Calculated properties

Calculations on the aqueous cleavage of the Si-O bond of SiF3-OSiH3 (a cluster model of SiO2) by H3PO4 (1 further explicit water, etchant at 1 mol/L, associative path) with DLPNO-CCSD(T)/CBS//B3LYP-D4 plus ωB97M-V/SMD solvation (remark: this method missed its lab check) yield a ΔG_IM4 relative to the sum of the isolated reactants (adduct, T = 25 °C) of 59.5 kJ mol⁻¹, a ΔG(TS5, Si-O breaking) at 25 °C relative to separated reactants of 70.7 kJ mol⁻¹ and a G_rel of the product complex (25 °C, reference: infinitely separated reactants) of 41.9 kJ mol⁻¹. With r²SCAN on RPBE geometries, we obtain for interstitial boron at the prism-plane ⟨a⟩-type edge dislocation in cobalt [No. 194] (dislocation with 1/3⟨11-20⟩ Burgers vector on the (1-100) slip plane, line sense along [0001], supercell length 8.2 Å per defect along the line) (remark: this method missed its lab check in other metals; this method wrongly puts fcc cobalt below hcp) a segregation energy to the dislocation, sign chosen so that positive means attraction of 1.29 eV. Calculations on the etch step (*O)3Si(NH2) + HF(g) + H2O(g) → (*O)2SiF(NH2) + *OH + H2O(g) (HF breaking the Si-O back bond, with H2O as the proton's relay) on α-cristobalite SiO2(101) surface with 4.9 single silanols/nm² (1.63 nm² surface cell) with r²SCAN+rVV10 (remark: this method missed its lab check on barriers; a better way to the gas may need less; a proton is already shared or passed in the adsorbed state; other bonds change too) yield an overall Ea (max. rise from any state to a later one, incl. desorption) of 1.81 eV. Calculations on a Ga atom (bonded to 4 O; 3.49 Å from the defect) at an O vacancy holding one H (charge -1; as H on metal; the missing O was bonded to 1 In, 1 Ga and 1 Zn; nearest metals Ga at 1.7 Å, In at 2.0 Å, Zn at 2.2 Å, Ga at 3.2 Å and Ga at 3.7 Å) in amorphous In-Ga-Zn oxide (In:Ga:Zn = 1:4:1) with r2SCAN meta-GGA (remark: such values missed their lab check; a learned potential made the glass; metals trap two of the electrons, and in HSE06 such forms are almost never as stable as charge +1) yield a ⁷¹Ga quadrupole coupling constant (C_Q) of -14.7 MHz and an EFG tensor asymmetry of 0.76. With r²SCAN molecular dynamics, we obtain for the recoil ejection of HCl from the surface of initially clean a-HfO2 carrying 10.0 HCl per square nanometre (E_recoil = 0.4014 eV applied to HCl as a whole along the outward surface normal, no covalent bond to the surface, Cl 1.31 Å below the topmost atom, 1.19 nm² surface cell, 0 K, one trajectory) (remark: may be off, as the trajectory didn't conserve energy well; a learned potential made the glass) a ΔE_pot at 35.8 fs of 0.05 eV, a ΔE_pot at 74.8 fs of 0.13 eV, a ΔE_pot at 119.8 fs of 0.18 eV, a ΔE_pot at 169.3 fs of 0.22 eV, a ΔE_pot at 224.8 fs of 0.24 eV and a ΔE_pot at 286.3 fs of 0.26 eV. With r2SCAN meta-GGA, we obtain for a Ga atom (neighbours O at 1.84, 1.88, 1.88 and 1.93 Å; nearest metal Ga at 2.85 Å; 2.32 Å from the defect) at an O vacancy holding one H (charge 0; as H on metal; the missing O was bonded to 1 In and 2 Ga; nearest metals Ga at 1.8 Å, Ga at 2.3 Å, Ga at 3.1 Å, In at 3.4 Å and Ga at 3.5 Å) in amorphous In-Ga-Zn oxide (In:Ga:Zn = 1:2:1) (remark: not checked against measurements; a learned potential made the glass; this method's Ga and In couplings were 30 to 70% too small in two measured radicals; the isotropic part lacks core polarization; this form is never the stable one in HSE06) an isotropic hyperfine coupling a_iso of gallium-69 of 59.6 MHz, a smallest-magnitude principal component of the ⁶⁹Ga HFC tensor of 57.0 MHz, a principal value of A(⁶⁹Ga) with the second-largest magnitude of 58.1 MHz and a ⁶⁹Ga HFC tensor principal value of greatest magnitude of 63.7 MHz. With a mean-field microkinetic model on r²SCAN+rVV10//rev-vdW-DF2 (worse than guessing on published processes), we obtain for thermal ALD of Al3Ta on Al-terminated Al3Ta(110) from Ta(CH3O)5, then Al(CH3)2Cl, then H2 (doses: 10 Pa for 2 s then 100 Pa for 10 s then 100 Pa for 10 s, with 5 s purges) (remark: this model missed its lab check; the model has no sink for the precursor's carbon, so any that stays limits growth; saturation is unsure, as dense layers rebuild the surface; the cycles deposit an excess of the co-reactant's metal, with solid Al2O3 favoured; the co-reactant alone keeps depositing its own metal) a net areal density of Al atoms added per cycle at 400 °C of 160 atoms/nm² and a net areal density of Ta atoms added per cycle at 400 °C of 0.022 atoms/nm². Calculations on an extra Ru atom in hydrogenated amorphous silicon carbonitride (SiCN:H) with 21% H (mean over cells' lowest sites) with HSE06 on r²SCAN geometries (remark: not checked against measurements; the glass is a bond-switching model; charge or spin leaves the guest in some cells; the guest binds to a flaw of the glass in some cells; this method may prefer other sites; inside a band) yield a (3+/2+) CTL above the VBM of -0.77 eV. With r²SCAN ΔSCF on r²SCAN+rVV10 geometries, we obtain for an N atom (in C9H24HfN3; bonded to 2 C and Hf, and to Al of the surface; one of 2 alike) of reacted Hf(NEtMe)4 (split into C9H24HfN3 (on Al and N) and C3H8N (on Al)) on pristine AlN (10-10) facet (coverage 0.59 × 10¹⁴ cm⁻²) (remark: not checked against measurements; other products may be lower) a binding-energy offset of the N 1s photoemission line from that of N bonded to one Hf and 2 C in Hf(NMeEt)4 gas of 0.79 eV, an initial-state contribution to the N 1s core-level shift relative to N bonded to 2 C and Hf in gas-phase Hf(NEtMe)4 of 1.73 eV and a contribution of final-state effects to the N 1s XPS shift relative to nitrogen bonded to 2 C and Hf in gaseous tetrakis(ethylmethylamido)hafnium of -0.94 eV. With DFT (PBEsol), we obtain for polar orthorhombic (Pca21) HfO2 with Ba on 6.25% of the cation sites and W on 6.25% of the cation sites (stress-free, one quasi-random Hf28Ba2W2O64 cell, single domain, axis 1 the long one and 3 along the polarization as counted from fluorite) (remark: not checked against measurements; uncertain, as one strain is very soft) a piezoelectric strain constant d33 of -2.9 pm/V, a piezoelectric strain constant d31 of -7.4 pm/V, a piezoelectric strain constant d32 of -0.5 pm/V, a piezoelectric strain constant d15 of -3.6 pm/V and a piezoelectric strain constant d24 of 8.7 pm/V. Calculations on the peracetic-acid-mediated oxidation of the Si-C linkage of Si(OSiH3)(OH)2-CH3 (cluster model of low-k OSG) in water (stepwise oxidative pathway, 1 M etchant, 3 added explicit waters) with ωB97M-V/SMD//B3LYP-D4 (remark: this method missed its lab check) yield a free energy of the pre-reaction complex with respect to the isolated reactants at 25 °C of 18.2 kJ mol⁻¹, a ΔG‡(TS1) relative to separated reactants (Si–O formation + 4 H transfers, 25 °C) of 103.4 kJ mol⁻¹, a Gibbs free energy of the intermediate (adduct) relative to the separated reactants at 25 °C of 61.5 kJ mol⁻¹ and a G_rel of the product complex (25 °C, reference: infinitely separated reactants) of -319.8 kJ mol⁻¹. With r²SCAN-D4//ωB97X-D3(BJ), we obtain for the reactant complex of the gas-phase protolysis Al(CH3CH(CH3)O)(CH3)2 + CH3C(O)OH → Al(CH3C(O)O)(CH3)2 + CH3CH(CH3)OH (singlet spin state) (remark: not checked against measurements) a H − H(separated reactants) at 298 K of -52.9 kJ mol⁻¹. Calculations on HBr* → Br* + H* on Si-terminated Mo3Si(110) with 7.4 Br/nm² preadsorbed (surface cell area 1.35 nm²) with harmonic transition-state theory on r²SCAN+rVV10//rev-vdW-DF2 (remark: the same calculation in rev-vdW-DF2 missed its lab check on clean surfaces' barriers; the layer rearranges into a higher form than its reference, and a lower one may exist) yield a log10 of the rate constant of the forward reaction in s⁻¹ at 200 °C of 2.0, a log10 of the rate constant of the forward reaction in s⁻¹ at 300 °C of 3.8, a log10 of the rate constant of the forward reaction in s⁻¹ at 400 °C of 5.0, a log10 of the reverse rate coefficient in s⁻¹ per surface site at 300 °C, for unit coverages of the reacting species of 3.4 and a common logarithm of the reaction probability per surface collision from the gas phase at 300 °C, layer blocking not included of -8.4. Calculations on an O vacancy with 2 N in place of 2 O beside it near the interface of amorphous HfO2 on amorphous SiO2 (0.3 Å into the amorphous HfO2 from interface 1) with TASK (remark: one site in one model; a metastable level in HSE06; includes a wider rearrangement of the stack; the same calculation in HSE06 missed its lab check) yield an ε(+1/0) − E_VBM, a-HfO2 of 0.02 eV, an ε(0/-1) − E_VBM, a-HfO2 of 4.68 eV and an ε(-1/-2) − E_VBM, a-HfO2 of 3.44 eV. With G0W0@ωB97X-D3(BJ)//ωB97X-D3(BJ), we obtain for gaseous RhO3 (name: rhodium trioxide) (remark: not checked against measurements; spin-contaminated) an electron binding energy of occupied level 13, numbered downward from the highest with degenerate levels taken together of 17.2 eV, an electron binding energy of occupied level 14, numbered downward from the highest with degenerate levels taken together of 29.3 eV and an electron binding energy of occupied level 15, numbered downward from the highest with degenerate levels taken together of 30.9 eV. Calculations on As replacing the dangling-bond Si (backed by two Si and one O) near Al2O3 on Si(001) (0.6 Å into the silicon from its lower (001) interface with Al2O3 (interface 2)) with r2SCAN meta-GGA (remark: one site in one model; not checked against measurements) yield a passivation reaction energy (negative if exothermic) exchanging atoms with grey As and Si (Fermi level at mid-gap of Si) of -0.97 eV.